At the PET-OMat-S (machine-learned potential) level, the (11-20) face of AlInN2 (space group P3m1, trigonal) (5.0 Å film) shows a γ_surf of 1.5 J/m2.

According to LDA, the (11-20) surface of BeMgO2 (space group P3m1) (4.5 Å film) (remark: doubtful: it includes the strain energy of another functional's geometry) has a γ_surf of 1.1 J/m2.

According to PET-MAD-S 1.6+D3(BJ) (machine-learned potential), the (010) face of In3PSb2 (space group Imm2, orthorhombic) (13.4 Å film) has a γ_surf of 0.6 J/m2.

According to AM05, the (010) face of Al3GaN4 (space group Cm, monoclinic) (7.9 Å film) (remark: doubtful: it includes the strain energy of another functional's geometry) has a γ_surf of 2.3 J/m2.